Simulation summary

* ZrAu (space group P4/mmm), silver on the gold site (Ag_Au), 1 in every 16 substituted: HSE06 hybrid DFT DOS within ~0.4 eV of E_F 0.869 states/eV per atom
* ordered PtSe1.6Te0.4 (space group P3m1), neutral vacancy on the platinum sublattice (V_Pt) (site 1 of 5), 45 atoms per supercell: DFT-LDA DOS within ~0.4 eV of E_F 0.358 states/eV per atom
* Hf3Pd2Al7 (space group C2/m), neutral Hf vacancy (16-fold site), 36-atom cell: DFT (PBEsol) (remark: doubtful: it relaxed to a cell whose proportions differ from the given one's by over 8%) DOS within ~0.4 eV of E_F 0.331 states/eV per atom
* Nb3V3Mo6Si4 (space group P1): r2SCAN meta-GGA DOS within ~0.4 eV of E_F 0.451 states/eV per atom, ΔE_mix vs. R32 V3Mo3Si2 and R32 Nb3Mo3Si2 24.63 meV per atom
* NiAs-type PtSn (space group P63/mmc), yttrium on the platinum site (Y_Pt), 1 in every 16 substituted: HISS DOS within ~0.4 eV of E_F 0.320 states/eV per atom
* chalcopyrite copper iron sulfide: N12 (remark: not the ground state; doubtful) DOS within ~0.4 eV of E_F 0.806 states/eV per atom
* ScPd5Ge2 (space group Immm): HSE06 hybrid DFT DOS within ~0.4 eV of E_F 0.328 states/eV per atom
* SrInB2O6 (space group R-3), cadmium on the indium site (Cd_In), 1 in every 4 substituted: optPBE-vdW DOS within ~0.4 eV of E_F 0.464 states/eV per atom
* Sr2AgGa (space group Amm2), potassium on the strontium site (K_Sr) (next to 4 Ag and 3 Ga), 1 in every 12 substituted: DFT (PBEsol) DOS within ~0.4 eV of E_F 0.768 states/eV per atom
* Ti4AlSnC2 (space group P-6m2), neutral vacancy on the aluminum sublattice (V_Al), 32 atoms per supercell: rev-vdW-DF2 DOS within ~0.4 eV of E_F 0.535 states/eV per atom
* WO2 (space group Pbcn): vdW-DF-cx DOS within ~0.4 eV of E_F 0.304 states/eV per atom
* Ga2Al2N3P (space group R3m), neutral nitrogen-on-phosphorus antisite (N_P), 32 atoms per supercell: DFT (PBEsol) DOS within ~0.4 eV of E_F 0.063 states/eV per atom
* SnS (space group Amm2), Al substituting for Sn (4-fold site), 8.33% Al: DFT-LDA DOS within ~0.4 eV of E_F 0.162 states/eV per atom
* CsAgCl3 (space group I4/mmm), neutral carbon interstitial defect (C_i), 40 atoms per supercell: r2SCAN meta-GGA DOS within ~0.4 eV of E_F 0.247 states/eV per atom
* Cr3Si-type triniobium aluminide, lead on the niobium site (Pb_Nb), 1 in every 24 substituted: HSE06 hybrid DFT DOS within ~0.4 eV of E_F 0.736 states/eV per atom
* Y3AuZn2 (space group P-3m1), nickel on the gold site (Ni_Au), 1 in every 6 substituted: r²SCAN+rVV10 DOS within ~0.4 eV of E_F 0.649 states/eV per atom
* AuAg (space group P-3m1): DFT (PBEsol) (remark: doubtful) DOS within ~0.4 eV of E_F 0.341 states/eV per atom
* Ba2Nb5O9 (space group P4/mmm), fluorine on the oxygen site (F_O) (site 4 of 4), 1 in every 18 substituted: BEEF-vdW DOS within ~0.4 eV of E_F 0.260 states/eV per atom
* VNi2Zn (space group P4/mmm), mercury on the zinc site (Hg_Zn), 1 in every 8 substituted: HSE06 hybrid DFT DOS within ~0.4 eV of E_F 0.444 states/eV per atom
* Ti6NO2 (space group P-31m), neutral O vacancy, 27-atom cell: HSE06 hybrid DFT DOS within ~0.4 eV of E_F 0.404 states/eV per atom
* CaLa2SbN (space group P4/mmm), neutral vacancy on the calcium sublattice (V_Ca), 30 atoms per supercell: HSE06 hybrid DFT DOS within ~0.4 eV of E_F 0.450 states/eV per atom
* AgZnGa (space group P3m1), aluminum on the gallium site (Al_Ga), 1 in every 9 substituted: DFT (PBEsol) (remark: doubtful) DOS within ~0.4 eV of E_F 0.339 states/eV per atom
* NbWMn4 (space group F-43m), zirconium on the tungsten site (Zr_W), 1 in every 4 substituted: r2SCAN meta-GGA DOS within ~0.4 eV of E_F 0.921 states/eV per atom, spin polarisation near the Fermi level 38.02 %, maximum site-projected spin moment 1.934 μB
* 6R-tantalum diselenide, titanium on the tantalum site (Ti_Ta) (site 1 of 2), 1 in every 8 substituted: rVV10 (remark: doubtful: the cells may differ in a second way, such as a distortion that only some of them made, so their differences needn't come from the stated change) DOS within ~0.4 eV of E_F 0.558 states/eV per atom